Relaxed structures from a DFT study of O on Se's site in Ge4Se3S (P-1)

They can include metastable forms and reference structures, such as a clean host or a free molecule. Learned potentials proposed many of the starting structures, and made any amorphous part.

A periodic cell (Ge32OS8Se23), relaxed in r2SCAN+rVV10:
64
Lattice="-11.7588 0.0165 -0.0215 3.5389 -2.9523 -10.8487 -3.7098 -11.5476 0.0072" pbc="T T T"
Ge -7.019 -7.675 -9.561
Ge -1.103 -7.664 -9.575
Ge -5.857 -13.436 -9.518
Ge -3.443 -10.543 -9.504
Ge 1.414 -4.762 -9.453
Ge -11.669 -13.006 -9.383
Ge -4.52 -4.795 -9.447
Ge -9.696 -10.666 -9.328
Se -7.052 -5.112 -9.253
Se -8.355 -13.812 -9.2
Se -2.419 -13.751 -9.226
Se -5.957 -10.902 -9.228
Se -9.537 -8.076 -9.237
Se -3.617 -8.01 -9.245
Se -1.137 -5.144 -9.24
O -11.559 -11.1 -8.75
S -2.855 -10.932 -7.163
Se -0.65 -8.088 -7.092
Se -6.576 -7.981 -7.051
S -9.96 -5.114 -7.095
S -4.068 -5.137 -7.074
S -8.865 -10.924 -7.03
Se -7.587 -2.217 -6.973
Se -1.704 -2.229 -7.028
Ge -12.189 -10.635 -6.913
Ge -2.889 -13.326 -6.758
Ge -9.931 -7.544 -6.766
Ge -7.576 -4.778 -6.769
Ge -8.777 -13.338 -6.687
Ge -6.483 -10.513 -6.739
Ge -4.036 -7.555 -6.745
Ge -1.673 -4.772 -6.75
Ge -7.945 -6.932 -4.162
Ge -5.445 -3.939 -4.151
Ge -8.992 -1.145 -4.15
Ge -10.245 -9.727 -4.135
Ge -4.341 -9.728 -4.129
Ge -2.047 -6.943 -4.116
Ge 0.428 -3.954 -4.128
Ge -3.107 -1.158 -4.142
Se -11.295 -6.489 -3.852
Se -5.417 -6.494 -3.888
Se -10.182 -12.265 -3.824
Se -4.294 -12.272 -3.839
S -7.86 -9.34 -3.807
S -1.966 -9.349 -3.799
S -8.948 -3.563 -3.803
S -3.059 -3.576 -3.801
Se -8.371 -6.447 -1.655
Se -11.867 -3.563 -1.659
Se -5.978 -3.589 -1.656
Se -9.433 -0.666 -1.652
Se -10.767 -9.353 -1.644
Se -4.892 -9.333 -1.645
Se -2.51 -6.452 -1.616
Se -3.542 -0.672 -1.644
Ge -13.293 -9.678 -1.438
Ge -7.41 -9.686 -1.426
Ge -5.018 -6.803 -1.391
Ge -8.503 -3.91 -1.428
Ge -2.631 -3.913 -1.42
Ge -10.869 -6.829 -1.347
Ge -6.042 -1.057 -1.328
Ge -0.176 -1.048 -1.338

A periodic cell (Ge32OS8Se23, charge +2), relaxed in r2SCAN+rVV10 with forces of up to 0.11 eV/Å left:
64
Lattice="-11.7588 0.0165 -0.0215 3.5389 -2.9523 -10.8487 -3.7098 -11.5476 0.0072" pbc="T T T"
Ge -1.283 -7.593 -9.933
Ge -11.669 -13.901 -9.678
Ge -5.844 -13.419 -9.552
Ge -6.956 -7.654 -9.594
Ge -3.403 -10.556 -9.475
Ge 1.323 -4.95 -9.469
Ge -4.548 -4.68 -9.466
Se -2.397 -13.966 -9.282
Se -9.422 -8.101 -9.272
Se -3.656 -8.029 -9.253
Se -8.332 -13.709 -9.195
Se -5.924 -10.886 -9.221
Se -1.209 -5.181 -9.248
Se -7.098 -4.989 -9.187
Ge -10.032 -10.53 -8.996
O 0.071 -9.969 -8.053
Se -0.468 -8.257 -7.39
S -2.948 -11.041 -7.083
Se -6.529 -7.905 -7.076
S -9.991 -5.165 -7.085
S -4.109 -5.08 -7.084
Se -1.669 -2.279 -7.055
Se -7.613 -2.004 -7.148
S -8.814 -10.875 -6.929
Ge 0.85 -1.906 -6.776
Ge -8.789 -13.29 -6.677
Ge -6.423 -10.47 -6.721
Ge -9.748 -7.55 -6.74
Ge -4.022 -7.474 -6.733
Ge -1.72 -4.797 -6.746
Ge -7.647 -4.616 -6.664
Ge -12.488 -10.652 -6.315
Ge -7.904 -6.963 -4.151
Ge -5.409 -3.976 -4.183
Ge -10.215 -9.749 -4.118
Ge -4.373 -9.734 -4.126
Ge -2.055 -6.931 -4.078
Ge 0.42 -3.991 -4.149
Ge -8.988 -1.196 -4.094
Ge -3.121 -1.173 -4.148
Se -11.284 -6.521 -3.897
Se -5.365 -6.529 -3.912
Se -10.19 -12.3 -3.827
Se -4.314 -12.281 -3.848
S -7.826 -9.362 -3.801
S -1.975 -9.352 -3.808
S -8.939 -3.6 -3.839
S -3.042 -3.604 -3.837
Se -8.326 -6.481 -1.672
Se -11.863 -3.572 -1.669
Se -3.547 -0.699 -1.658
Se -10.751 -9.367 -1.64
Se -4.861 -9.362 -1.637
Se -2.467 -6.477 -1.595
Se -5.967 -3.611 -1.643
Se -9.432 -0.684 -1.644
Ge -8.49 -3.948 -1.455
Ge -2.616 -3.934 -1.457
Ge -13.281 -9.687 -1.442
Ge -7.383 -9.703 -1.422
Ge -10.835 -6.839 -1.393
Ge -4.975 -6.844 -1.411
Ge -0.181 -1.067 -1.387
Ge -6.039 -1.062 -1.327

A periodic cell (Ge32OS8Se23, charge -2), relaxed in r2SCAN+rVV10 with forces of up to 0.12 eV/Å left:
64
Lattice="-11.7588 0.0165 -0.0215 3.5389 -2.9523 -10.8487 -3.7098 -11.5476 0.0072" pbc="T T T"
Ge -5.762 -13.46 -9.475
Ge -11.419 -12.143 -9.543
Ge -7.043 -7.713 -9.528
Ge -1.053 -7.651 -9.503
Ge 1.276 -4.666 -9.485
Ge -9.17 -10.767 -9.363
Ge -4.559 -4.825 -9.444
Ge -2.959 -10.76 -9.347
Se -7.094 -5.147 -9.257
Se -8.357 -13.85 -9.218
Se -2.565 -13.753 -9.203
Se -5.772 -10.967 -9.243
Se -3.5 -8.153 -9.241
Se -9.514 -8.149 -9.216
Se -1.239 -5.129 -9.243
O -0.829 -10.758 -8.87
Se -7.608 -2.009 -7.231
S -8.704 -10.974 -7.054
Se -6.506 -8.054 -7.051
S -4.124 -5.196 -7.077
S -10.007 -5.091 -7.133
Ge -0.565 -10.572 -6.996
Se -0.664 -7.94 -7.009
Se -1.8 -2.252 -6.967
S -3.005 -10.979 -6.941
Ge -6.303 -10.614 -6.807
Ge -4.002 -7.627 -6.8
Ge -9.926 -7.516 -6.779
Ge -1.744 -4.797 -6.754
Ge -7.654 -4.574 -6.848
Ge 0.77 -1.858 -6.757
Ge -8.822 -13.36 -6.737
Ge -4.394 -9.744 -4.182
Ge -7.95 -6.933 -4.165
Ge -5.478 -3.941 -4.161
Ge -9.019 -1.151 -4.199
Ge -3.132 -1.174 -4.169
Ge -10.244 -9.705 -4.145
Ge -2.04 -6.944 -4.126
Ge 0.403 -3.993 -4.129
Se -5.423 -6.493 -3.869
Se -10.212 -12.256 -3.838
Se -4.336 -12.283 -3.817
S -1.993 -9.361 -3.844
S -7.868 -9.34 -3.785
Se -11.308 -6.498 -3.762
S -8.964 -3.556 -3.82
S -3.091 -3.591 -3.788
Se -4.894 -9.364 -1.654
Se -8.363 -6.454 -1.655
Se -11.892 -3.552 -1.656
Se -6 -3.593 -1.656
Se -9.475 -0.667 -1.681
Se -3.576 -0.681 -1.654
Se -10.777 -9.374 -1.648
Se -2.518 -6.477 -1.605
Ge -13.323 -9.681 -1.486
Ge -7.407 -9.695 -1.382
Ge -5.03 -6.836 -1.371
Ge -8.518 -3.937 -1.433
Ge -2.644 -3.934 -1.398
Ge -6.077 -1.059 -1.329
Ge -0.217 -1.03 -1.306
Ge -10.861 -6.885 -1.162

A periodic cell (Ge32OS8Se23, charge -1, atomic moments summing to 0.5 μB), relaxed in r2SCAN+rVV10 with forces of up to 0.23 eV/Å left:
64
Lattice="-11.7588 0.0165 -0.0215 3.5389 -2.9523 -10.8487 -3.7098 -11.5476 0.0072" pbc="T T T"
Ge -5.834 -13.437 -9.514
Ge -6.986 -7.693 -9.547
Ge -1.038 -7.65 -9.519
Ge -4.528 -4.824 -9.451
Ge 1.349 -4.681 -9.485
Ge -11.656 -12.34 -9.439
Ge -9.234 -10.76 -9.381
Se -5.877 -10.935 -9.261
Ge -3.067 -10.698 -9.314
Se -9.471 -8.158 -9.251
Se -7.06 -5.126 -9.275
Se -1.181 -5.121 -9.257
Se -8.374 -13.846 -9.224
Se -2.492 -13.736 -9.207
Se -3.505 -8.106 -9.236
O -0.843 -10.855 -8.765
S -8.802 -10.969 -7.06
Se -6.502 -8.024 -7.056
S -4.081 -5.181 -7.084
S -9.962 -5.126 -7.138
Se -7.606 -2.065 -7.122
Se -0.651 -7.963 -7.022
Se -1.773 -2.251 -7.009
S -3.129 -10.928 -6.915
Ge -0.696 -10.563 -6.877
Ge -6.38 -10.584 -6.813
Ge -9.894 -7.557 -6.789
Ge -3.987 -7.601 -6.779
Ge -1.698 -4.794 -6.768
Ge -7.606 -4.638 -6.836
Ge -2.966 -13.374 -6.734
Ge -5.106 -1.818 -6.726
Ge -10.234 -9.714 -4.156
Ge -4.363 -9.748 -4.151
Ge -7.951 -6.932 -4.168
Ge -5.463 -3.94 -4.155
Ge -8.995 -1.153 -4.201
Ge -3.123 -1.171 -4.158
Ge -2.051 -6.938 -4.121
Ge 0.421 -3.974 -4.138
Se -5.425 -6.494 -3.874
Se -10.188 -12.258 -3.846
Se -4.316 -12.288 -3.819
S -1.975 -9.355 -3.816
S -7.86 -9.336 -3.8
Se -11.301 -6.496 -3.82
S -8.949 -3.566 -3.831
S -3.075 -3.584 -3.794
Se -10.77 -9.367 -1.666
Se -8.359 -6.449 -1.66
Se -11.868 -3.564 -1.664
Se -5.985 -3.588 -1.656
Se -9.438 -0.674 -1.68
Se -3.563 -0.674 -1.654
Se -4.901 -9.344 -1.647
Se -2.513 -6.471 -1.611
Ge -13.294 -9.694 -1.467
Ge -7.414 -9.692 -1.403
Ge -5.023 -6.816 -1.382
Ge -8.508 -3.92 -1.448
Ge -2.628 -3.928 -1.412
Ge -10.85 -6.85 -1.293
Ge -6.066 -1.055 -1.337
Ge -0.183 -1.047 -1.318

A periodic cell (Ge32OS8Se23), relaxed in r2SCAN+rVV10:
64
Lattice="-11.7588 0.0165 -0.0215 3.5389 -2.9523 -10.8487 -3.7098 -11.5476 0.0072" pbc="T T T"
Ge -11.743 -13.422 -9.529
Ge -5.882 -13.435 -9.528
Ge -6.938 -7.655 -9.539
Ge -1.067 -7.661 -9.526
Ge -9.32 -10.573 -9.443
Ge -3.446 -10.57 -9.444
Ge -4.473 -4.82 -9.388
Ge 1.379 -4.796 -9.434
Se -7 -5.122 -9.256
Se -8.378 -13.834 -9.223
Se -2.493 -13.81 -9.229
Se -5.97 -10.905 -9.219
Se -0.083 -10.908 -9.207
Se -9.44 -8.036 -9.233
Se -3.57 -8.031 -9.215
Se -1.142 -5.131 -9.207
S -8.891 -10.91 -7.066
S -3.001 -10.92 -7.074
S -9.931 -5.132 -7.084
Se -6.53 -7.981 -7.025
Se -0.647 -7.99 -7.016
S -4.052 -5.149 -7.021
Se -7.636 -2.198 -7.019
Se -1.742 -2.22 -7.029
Ge -7.551 -4.736 -6.762
Ge -8.837 -13.325 -6.728
Ge -2.931 -13.338 -6.732
Ge -6.499 -10.526 -6.73
Ge -0.616 -10.536 -6.715
Ge -9.886 -7.553 -6.736
Ge -4.006 -7.574 -6.709
Ge -1.661 -4.754 -6.708
Ge -4.393 -9.719 -4.174
Ge -10.262 -9.735 -4.121
Ge -7.924 -6.918 -4.13
Ge -2.022 -6.932 -4.117
Ge -5.428 -3.965 -4.129
Ge -11.302 -3.939 -4.115
Ge -3.155 -1.172 -4.108
Ge -12.854 -12.557 -3.969
Se -4.345 -12.265 -3.897
Se -10.293 -12.261 -3.758
S -2.003 -9.367 -3.844
S -7.873 -9.334 -3.8
Se -11.264 -6.504 -3.843
Se -5.397 -6.506 -3.84
S -3.033 -3.577 -3.777
S -8.957 -3.454 -3.718
O -13.432 -12.011 -2.139
Se -10.826 -9.42 -1.656
Se -4.902 -9.366 -1.662
Se -11.78 -3.517 -1.652
Ge -13.348 -10.096 -1.568
Se -2.457 -6.473 -1.625
Se -8.38 -6.428 -1.633
Se -5.932 -3.609 -1.639
Se -3.563 -0.681 -1.611
Ge 0.19 -0.942 -1.488
Ge -7.424 -9.682 -1.428
Ge -8.467 -3.902 -1.372
Ge -2.562 -3.909 -1.4
Ge -10.906 -6.869 -1.334
Ge -4.964 -6.839 -1.334
Ge -6.057 -1.084 -1.283

A periodic cell (Ge32OS8Se23, charge +2), relaxed in r2SCAN+rVV10 with forces of up to 0.15 eV/Å left:
64
Lattice="-11.7588 0.0165 -0.0215 3.5389 -2.9523 -10.8487 -3.7098 -11.5476 0.0072" pbc="T T T"
Ge -11.751 -13.378 -9.52
Ge -5.92 -13.372 -9.486
Ge -3.499 -10.545 -9.452
Ge -1.091 -7.708 -9.544
Ge -6.971 -7.637 -9.523
Ge -9.354 -10.545 -9.399
Ge -4.492 -4.784 -9.364
Ge 1.39 -4.787 -9.405
Se -8.385 -13.79 -9.187
Se -2.492 -13.789 -9.222
Se -6.024 -10.88 -9.192
Se -0.125 -10.883 -9.184
Se -9.474 -8.008 -9.206
Se -3.607 -8.015 -9.221
Se -1.123 -5.15 -9.215
Se -7 -5.097 -9.24
S -3.036 -10.911 -7.073
S -9.934 -5.101 -7.088
S -8.929 -10.883 -7.008
Se -6.561 -7.967 -7.01
Se -0.681 -7.955 -7.037
S -4.075 -5.132 -7.011
Se -7.611 -2.201 -6.991
Se -1.73 -2.211 -6.956
Ge -2.929 -13.304 -6.769
Ge -8.829 -13.281 -6.728
Ge -6.527 -10.492 -6.7
Ge -0.649 -10.484 -6.703
Ge -4.032 -7.585 -6.709
Ge -9.922 -7.524 -6.726
Ge -7.545 -4.762 -6.745
Ge -1.709 -4.77 -6.645
Ge -9.038 -1.27 -4.534
Ge -2.894 -1.329 -4.412
Ge -4.35 -9.742 -4.183
Ge -5.415 -3.977 -4.156
Ge -10.268 -9.578 -4.074
Ge -7.966 -6.9 -4.107
Ge -2.082 -6.909 -4.109
Ge 0.34 -3.9 -4.047
S -1.974 -9.351 -3.922
Se -4.111 -12.275 -3.768
S -7.902 -9.333 -3.759
Se -5.442 -6.503 -3.831
Se -11.351 -6.425 -3.818
S -2.99 -3.703 -3.846
S -9.023 -3.548 -3.797
Se -10.439 -12.113 -3.42
O -12.199 -11.941 -2.694
Ge -13.112 -10.407 -1.856
Se -3.407 -0.737 -1.755
Se -4.868 -9.37 -1.673
Se -10.877 -9.287 -1.58
Se -2.506 -6.557 -1.607
Se -8.443 -6.372 -1.611
Se -5.925 -3.671 -1.621
Se -11.943 -3.491 -1.572
Ge -7.364 -9.733 -1.401
Ge -2.683 -4.029 -1.418
Ge -8.496 -3.839 -1.4
Ge -5.014 -6.855 -1.318
Ge -10.981 -6.74 -1.311
Ge -0.685 -1.041 -1.236
Ge -5.764 -1.293 -0.826

A periodic cell (Ge32OS8Se23), relaxed in r2SCAN+rVV10:
64
Lattice="-11.7588 0.0165 -0.0215 3.5389 -2.9523 -10.8487 -3.7098 -11.5476 0.0072" pbc="T T T"
Ge -5.842 -13.413 -9.512
Ge -6.964 -7.688 -9.514
Ge -1.068 -7.664 -9.5
Ge -4.479 -4.822 -9.495
Ge -9.351 -10.558 -9.414
Ge -3.456 -10.572 -9.403
Ge 1.392 -4.781 -9.389
Se -8.34 -13.83 -9.304
Ge -11.572 -13.559 -9.285
Se -6.999 -5.146 -9.282
Se -5.988 -10.898 -9.194
Se -9.466 -8.012 -9.218
Se -3.576 -8.033 -9.217
Se -1.137 -5.131 -9.211
Se -2.365 -13.814 -9.081
Se -0.067 -11.026 -9.087
O -7.275 -2.477 -7.44
S -8.945 -10.977 -7.074
S -9.875 -5.059 -7.067
S -4.075 -5.143 -7.094
S -3.034 -10.878 -7.025
Se -6.555 -7.985 -7.013
Se -0.639 -7.98 -6.994
Se -1.756 -2.2 -7.01
Ge -7.452 -4.384 -6.861
Ge -5.415 -1.933 -6.869
Ge -6.556 -10.562 -6.699
Ge -4.031 -7.56 -6.726
Ge -9.84 -7.484 -6.718
Ge -1.694 -4.752 -6.732
Ge -2.958 -13.292 -6.627
Ge -0.637 -10.509 -6.636
Ge -10.26 -9.722 -4.173
Ge -7.932 -6.912 -4.154
Ge -4.379 -9.732 -4.133
Ge -2.044 -6.934 -4.14
Ge -5.453 -3.956 -4.143
Ge 0.424 -3.959 -4.15
Ge -3.133 -1.166 -4.14
Ge -9.053 -1.114 -4.118
Se -10.233 -12.27 -3.897
Se -11.28 -6.485 -3.864
Se -4.327 -12.281 -3.832
S -1.985 -9.354 -3.795
S -7.87 -9.325 -3.821
Se -5.406 -6.499 -3.848
S -3.064 -3.584 -3.8
S -8.95 -3.531 -3.837
Se -10.779 -9.351 -1.679
Se -8.363 -6.442 -1.658
Se -11.859 -3.58 -1.673
Se -5.982 -3.578 -1.655
Se -3.572 -0.67 -1.658
Se -4.894 -9.371 -1.639
Se -2.482 -6.466 -1.63
Se -9.445 -0.667 -1.639
Ge -8.504 -3.907 -1.46
Ge -13.297 -9.668 -1.431
Ge -7.414 -9.681 -1.444
Ge -10.864 -6.823 -1.357
Ge -2.62 -3.928 -1.422
Ge -6.074 -1.053 -1.39
Ge -4.98 -6.846 -1.342
Ge -0.192 -1.075 -1.314

A periodic cell (Ge32OS8Se23, charge +2), relaxed in r2SCAN+rVV10 with forces of up to 0.14 eV/Å left:
64
Lattice="-11.7588 0.0165 -0.0215 3.5389 -2.9523 -10.8487 -3.7098 -11.5476 0.0072" pbc="T T T"
Ge -11.725 -13.336 -9.857
Ge -6.048 -13.274 -9.763
Ge -6.912 -7.712 -9.571
Ge -1.045 -7.647 -9.54
Ge -4.511 -4.791 -9.481
Ge -9.229 -10.67 -9.364
Ge -3.412 -10.595 -9.362
Se -7.049 -5.137 -9.387
Ge 1.335 -4.952 -9.445
Se -8.502 -13.807 -9.211
Se -5.972 -10.781 -9.24
Se -9.389 -8.141 -9.231
Se -3.529 -8.057 -9.231
Se -1.17 -5.084 -9.214
Se -0.014 -10.976 -9.108
Se 1.477 -2.435 -8.787
O -8.577 -2.581 -7.983
Se -6.487 -7.861 -7.051
S -9.935 -5.221 -7.107
S -4.096 -5.123 -7.094
Ge -7.797 -4.174 -7.115
Se -1.924 -2.131 -7.113
S -8.706 -10.967 -6.982
Se -0.574 -8.019 -7.02
S -3.04 -10.772 -6.935
Ge -6.358 -10.387 -6.718
Ge -9.792 -7.631 -6.748
Ge -3.973 -7.519 -6.732
Ge -1.747 -4.696 -6.719
Ge -8.276 -13.308 -6.615
Ge -12.382 -10.51 -6.628
Ge -3.245 -13.035 -6.078
Ge -10.218 -9.766 -4.146
Ge -4.365 -9.671 -4.121
Ge -7.905 -6.924 -4.131
Ge -2.011 -6.915 -4.135
Ge -11.278 -3.984 -4.147
Ge -5.457 -3.96 -4.125
Ge -8.99 -1.199 -4.089
Ge -3.143 -1.199 -4.074
Se -10.205 -12.309 -3.88
Se -11.244 -6.506 -3.862
Se -4.359 -12.246 -3.8
S -7.838 -9.36 -3.801
S -1.964 -9.35 -3.806
Se -5.379 -6.515 -3.821
S -8.902 -3.587 -3.81
S -3.05 -3.589 -3.795
Se -11.806 -3.643 -1.674
Se -10.765 -9.362 -1.626
Se -4.891 -9.365 -1.604
Se -8.322 -6.475 -1.633
Se -2.453 -6.478 -1.63
Se -5.93 -3.608 -1.617
Se -9.395 -0.674 -1.643
Se -3.555 -0.681 -1.633
Ge -13.287 -9.666 -1.467
Ge -7.415 -9.677 -1.453
Ge -2.579 -3.956 -1.42
Ge -8.444 -3.948 -1.413
Ge -6.063 -1.09 -1.352
Ge -10.829 -6.809 -1.34
Ge -4.955 -6.819 -1.319
Ge -0.065 -1.199 -1.153

A periodic cell (Ge32OS8Se23, charge -2), relaxed in r2SCAN+rVV10 with forces of up to 0.19 eV/Å left:
64
Lattice="-11.7588 0.0165 -0.0215 3.5389 -2.9523 -10.8487 -3.7098 -11.5476 0.0072" pbc="T T T"
Ge -0.378 -12.897 -10.151
O -0.83 -11.144 -9.645
Ge -5.923 -13.378 -9.487
Ge -2.89 -10.738 -9.509
Ge -7.088 -7.654 -9.499
Ge 1.405 -4.846 -9.426
Ge -4.565 -4.706 -9.445
Se -2.648 -13.843 -9.346
Ge -0.995 -7.706 -9.335
Se -5.924 -10.919 -9.223
Se -9.591 -8.062 -9.166
Se -3.467 -8.121 -9.248
Se -1.114 -5.19 -9.21
Se -7.082 -5.056 -9.194
Se -8.436 -13.751 -9.136
Ge -10.7 -10.69 -8.841
S -2.651 -10.946 -7.126
S -4.046 -5.173 -7.086
S -9.967 -5.012 -7.051
Se -7.659 -2.006 -7.074
Se -6.516 -7.989 -7.042
Se -1.684 -2.198 -6.991
S -8.749 -10.923 -6.874
Ge -2.774 -13.349 -6.837
Ge -6.406 -10.569 -6.796
Se -0.663 -7.897 -6.813
Ge -3.983 -7.601 -6.819
Ge -9.885 -7.452 -6.732
Ge -1.674 -4.733 -6.727
Ge -7.588 -4.551 -6.724
Ge -8.84 -13.256 -6.613
Ge -12.072 -10.417 -6.607
Ge -12.554 -12.676 -4.478
Ge -6.81 -12.672 -4.192
Ge -10.232 -9.735 -4.244
Ge -4.303 -9.733 -4.227
Ge -11.283 -3.962 -4.165
Ge -7.974 -6.857 -4.124
Ge -2.042 -6.904 -4.077
Ge -5.465 -3.88 -4.133
Se -4.276 -12.249 -3.851
Se -5.443 -6.431 -3.867
Se -10.14 -12.245 -3.809
S -7.85 -9.27 -3.828
S -8.899 -3.61 -3.843
S -3.068 -3.529 -3.783
S -1.985 -9.302 -3.713
Se -11.289 -6.477 -3.736
Se -10.753 -9.361 -1.662
Se -4.984 -9.274 -1.749
Se -11.847 -3.535 -1.663
Se -9.422 -0.635 -1.734
Se -3.601 -0.605 -1.682
Se -8.375 -6.423 -1.607
Se -2.523 -6.402 -1.57
Se -5.979 -3.55 -1.627
Ge -7.525 -9.62 -1.461
Ge -8.507 -3.866 -1.453
Ge -13.255 -9.702 -1.352
Ge -5.034 -6.726 -1.377
Ge -2.612 -3.865 -1.405
Ge -0.115 -1.025 -1.358
Ge -6.081 -1.012 -1.284
Ge -10.849 -6.854 -1.196

A periodic cell (Ge72OS18Se53, charge -1, atomic moments summing to 0.5 μB), relaxed in r2SCAN+rVV10 with forces of up to 0.22 eV/Å left:
144
Lattice="7.2487 8.5952 -10.8559 7.1351 8.7137 10.8612 10.3895 -8.62 10.8881" pbc="T T T"
S 5.495 6.462 -7.082
Ge 7.859 6.939 -6.785
Ge 10.358 9.734 -6.698
Ge 13.423 4.633 -4.091
Ge 7.56 4.654 -4.113
Ge 10.038 7.609 -4.124
Se 10.083 5.055 -3.827
S 12.421 7.989 -3.776
Se 4.723 2.176 -1.657
Se 10.587 2.169 -1.647
Se 7.123 5.095 -1.62
Se 13.011 5.074 -1.604
Se 9.497 7.956 -1.64
Se 11.906 10.863 -1.615
Ge 2.192 1.862 -1.466
Ge 13.929 1.841 -1.386
Ge 8.062 1.858 -1.43
Ge 6.969 7.636 -1.44
Ge 12.856 7.614 -1.407
Ge 11.754 13.409 -1.426
Ge 4.614 4.705 -1.322
Ge 10.504 4.699 -1.32
Ge 9.395 10.492 -1.349
Ge 6.077 1.035 1.362
Ge 11.991 1.059 1.383
Ge 8.539 3.891 1.433
Ge 10.89 6.823 1.367
Ge 16.765 6.831 1.395
Ge 13.303 9.714 1.443
Ge 15.645 12.651 1.362
Ge 17.882 2.122 1.477
Se 9.439 0.673 1.629
Se 6.003 3.578 1.648
Se 11.945 3.567 1.644
Ge 14.677 3.819 1.589
Se 8.38 6.443 1.623
Se 10.777 9.372 1.649
Se 16.644 9.378 1.644
Se 13.14 12.259 1.632
Se 15.545 15.192 1.623
Se 3.578 0.689 1.654
Se 15.288 0.78 1.653
Se 14.29 6.411 1.655
O 16.993 3.628 2.156
S 4.134 -2.217 3.801
S 10 -2.239 3.815
Se 18.249 0.881 3.814
S 3.138 3.539 3.783
S 8.95 3.539 3.784
Se 5.41 6.467 3.85
Se 11.306 6.463 3.849
S 7.856 9.325 3.786
S 13.739 9.34 3.799
Se 10.191 12.283 3.847
Se 6.477 0.708 3.859
Se 12.296 0.687 3.892
Se 17.144 6.512 3.875
Se 16.06 12.291 3.858
S 14.656 3.562 3.972
Ge 17.089 3.907 4.031
Ge 12.38 -1.853 4.143
Ge 6.515 -1.838 4.145
Ge 9.019 1.115 4.1
Ge 14.827 1.105 4.118
Ge 5.531 3.918 4.133
Ge 11.376 3.886 4.069
Ge 19.658 6.847 4.135
Ge 7.932 6.896 4.102
Ge 13.827 6.892 4.105
Ge 10.239 9.725 4.123
Ge 16.116 9.729 4.133
Ge 12.716 12.737 4.108
Ge 8.668 -0.985 6.75
Ge 14.536 -1.008 6.748
Ge 16.866 1.8 6.733
Ge 7.587 4.792 6.744
Ge 13.455 4.769 6.75
Ge 9.913 7.581 6.73
Ge 15.786 7.576 6.746
Ge 18.264 10.534 6.734
Ge 12.385 10.555 6.718
Ge 12.054 -3.956 6.792
Ge 5.106 1.82 6.754
Ge 10.99 1.803 6.756
Ge 19.334 4.774 6.756
Se 8.706 -3.543 7.023
Se 7.63 2.237 7.029
Se 19.39 2.221 7.043
Se 12.435 8 7.015
Se 18.31 7.985 7.037
Se 14.575 -3.562 7.057
S 11.046 -0.63 7.102
S 16.924 -0.627 7.078
Se 13.504 2.213 7.057
S 21.721 5.146 7.092
S 9.969 5.159 7.079
S 15.843 5.154 7.09
S 14.763 10.938 7.058
S 20.64 10.92 7.094
Se 9.21 -6.414 9.244
Se 14.011 -0.671 9.24
Se 8.131 -0.646 9.231
Se 16.427 2.246 9.248
Se 10.541 2.26 9.246
Se 12.926 5.12 9.244
Se 18.806 5.109 9.245
Se 7.032 5.156 9.226
Se 9.464 8.04 9.215
Se 15.341 8.031 9.236
Se 11.61 -3.537 9.295
Se 21.22 8.017 9.261
Ge 10.4 4.799 9.448
Ge 9.094 -3.876 9.512
Ge 11.486 -0.986 9.472
Ge 8.039 1.894 9.523
Ge 13.927 1.868 9.548
Ge 16.277 4.784 9.453
Ge 18.714 7.648 9.542
Ge 6.945 7.696 9.504
Ge 12.834 7.66 9.517
Ge 15.338 -1.841 12.245
Ge 14.288 3.988 12.23
Ge 20.165 4.007 12.24
Ge 13.052 -4.852 12.345
Ge 11.922 1.073 12.296
Ge 17.801 1.063 12.31
Ge 10.825 6.874 12.295
Ge 16.715 6.857 12.308
Ge 22.588 6.993 12.306
Se 12.841 -2.281 12.516
Se 15.272 0.714 12.523
Se 11.784 3.61 12.499
Se 17.653 3.607 12.511
Se 14.183 6.521 12.528
Se 20.052 6.536 12.525
S 12.365 0.689 14.657
Se 14.688 3.631 14.728
Ge 14.737 1.075 14.999
Ge 17.21 4.05 14.996
Ge 11.332 4.076 14.984
Ge 14.407 -1.022 17.622
Ge 16.881 1.95 17.613
Se 16.935 -0.6 17.888
S 19.265 2.324 17.924
